Calculated properties

compound & symmetry & case & functional & result \\
\hline
cubic Laves phase Co2Ti & - & Sc replacing Ti, doped with 25% scandium & DFT (PBEsol) & lattice constant a 6.611 Å; mean distance from the doped site to its 16 nearest neighbours 2.793 Å; change in volume per atom 2.188 % \\
Mn2PAsS6 & - & 2D sheet & DFT (PBE) & lattice constant a 5.994 Å; height between the outermost atoms 3.112 Å \\
Ti2Si3C5 & P3m1 & - & r2SCAN meta-GGA & lattice constant a 3.170 Å; lattice constant c 13.13 Å \\
GaAl5Sb6 & Cm & - & DFT (PBEsol) & lattice constant a 18.94 Å; lattice constant b 4.361 Å; lattice constant c 8.723 Å; β of the conventional cell 103.3 ° \\
Ni2V & - & (010)-oriented slab, approximately 7 Å thick & DFT (PBE) & lattice constant a 2.536 Å; lattice constant b 7.613 Å; mean distance to the nearest neighbour 2.480 Å; height between the outermost atoms 5.343 Å \\
Ni3PtGe2Si2 & Amm2 & Al replacing Ni (10-fold site), 1 of 12 replaced & DFT (PBE) & lattice constant a 3.450 Å; lattice constant b 6.505 Å; lattice constant c 9.771 Å; mean distance from the doped site to its 10 nearest neighbours 2.691 Å; change in volume per atom 2.458 % \\
Ge2SbAuTe5 & P3m1 & - & DFT (PBE) & lattice constant a 4.258 Å; lattice constant c 16.10 Å; density 7.239 g/cm³; mean distance to the nearest neighbour 2.948 Å; shortest distance between two atoms 2.815 Å \\
Al3PAs2 & Imm2 & Sn replacing Al (next to 2 As and 2 P), 1 of 15 replaced & r2SCAN meta-GGA & lattice constant a 3.982 Å; lattice constant b 11.95 Å; lattice constant c 5.618 Å; mean distance from the doped site to its 4 nearest neighbours 2.585 Å; change in volume per atom 1.156 % \\